{"compound": "Fe2VO3(PO4)", "space_group": "Cm", "method": "r2SCAN+U", "mean spins with what they induce (Fe) [μB]": 4}
{"compound": "monoclinic Tl3PrSm2Se6", "space_group": "C2/m, No. 12", "method": "r2SCAN+rVV10", "volume [Å³/atom]": 30}
{"compound": "cubic Rb2HgSe", "space_group": "Fm-3m, No. 225", "method": "r2SCAN+rVV10", "formation energy [eV/atom]": -0.9}
{"compound": "trigonal CsPdCr2O8", "space_group": "P-3, No. 147", "method": "r2SCAN shifted to the HSE06 gap", "refractive index at 589 nm (across c)": 2.90, "refractive index at 589 nm (along c)": 2.31}
{"compound": "trigonal YAcCu2Ge2", "space_group": "P-3m1, No. 164", "method": "r2SCAN", "mean Bader charge (Y) [e]": 1.74, "mean Bader charge (Ac) [e]": 1.65, "mean Bader charge (Cu) [e]": -0.46, "mean Bader charge (Ge) [e]": -1.23}
{"compound": "tetragonal Ag2WS4", "space_group": "P-42m, No. 111", "method": "r2SCAN+rVV10", "nearest neighbours (W–S) [Å]": 2.24, "nearest neighbours (Ag–S) [Å]": 2.51}
{"compound": "SnTc2F8", "space_group": "C2/m", "method": "r2SCAN+rVV10", "energy above hull [meV/atom]": 6, "cohesive energy [eV/atom]": 4.48, "density [g/cm³]": 4.91, "formation energy with spin-orbit coupling [eV/atom]": -2.310}
{"compound": "monoclinic YBr2Cl", "space_group": "C2/m, No. 12", "method": "r2SCAN+rVV10", "hole density of states mass [m_e]": 2.4, "effective density of valence states at 300 K [per cm³]": 9.1e+19, "distance to the next valence band [eV]": 0.17}
{"compound": "trigonal BaMgRu2O8", "space_group": "P-3, No. 147", "method": "r2SCAN", "shear modulus [GPa]": 22.4, "Young's modulus [GPa]": 51.3, "Poisson ratio": 0.14, "density [g/cm³]": 4.39, "hydrostatic bulk modulus [GPa]": 21.2, "universal anisotropy index": 0.82}
{"compound": "orthorhombic TlAc3O6", "space_group": "Cmc2_1, No. 36", "method": "r2SCAN", "electrons per atom (filled shells, Ac 5f)": 0.4, "band centre from the valence band top (filled shells, Ac 5f) [eV]": -1.23, "electrons per atom (filled shells, O 2p)": 4.8, "band centre from the valence band top (filled shells, O 2p) [eV]": -1.22}
{"compound": "orthorhombic Mg14ZnBi", "space_group": "Amm2, No. 38", "method": "r2SCAN", "colour CIELAB (L*)": 94, "colour CIELAB (a*)": 0.00, "colour CIELAB (b*)": -1, "colour CIELAB (C*)": 1}
{"compound": "monoclinic FrCOF3", "space_group": "P2_1/c, No. 14", "method": "r2SCAN", "formation energy [eV/atom]": -2.1}
{"compound": "Ti3Te2Se2", "space_group": "C2/m", "method": "r2SCAN", "states at Fermi level with spin-orbit coupling [per eV per atom]": 0.46}
{"compound": "monoclinic Cs3K2IrO6", "space_group": "C2/m, No. 12", "method": "r2SCAN", "plasma frequency [eV]": 0.86, "rms Fermi velocity [×10⁵ m/s]": 1.02, "resistivity times mean free path [×10⁻¹⁶ Ω m²]": 76.1, "lowest plasma frequency [eV]": 0.26, "highest plasma frequency [eV]": 1.30, "resistivity times mean free path along best axis [×10⁻¹⁶ Ω m²]": 37.2}
{"compound": "stannite CuZn2GaSe4", "space_group": "I-42m, No. 121", "method": "r2SCAN", "electrons per atom (filled shells, Cu 3d)": 9.8, "band centre from the valence band top (filled shells, Cu 3d) [eV]": -1.42, "electrons per atom (filled shells, Zn 3d)": 10, "band centre from the valence band top (filled shells, Zn 3d) [eV]": -7.12, "electrons per atom (filled shells, Ga 4s)": 1.0, "band centre from the valence band top (filled shells, Ga 4s) [eV]": -7.94}
{"compound": "Nd2SnS5", "space_group": "Pbam", "method": "r2SCAN", "electron density of states mass [m_e]": 0.20, "effective density of conduction states at 300 K [per cm³]": 2.2e+18, "distance to the next conduction band [eV]": 1.02, "hole mass [m_e]": 0.91, "hole density of states mass [m_e]": 1.5, "effective density of valence states at 300 K [per cm³]": 4.5e+19}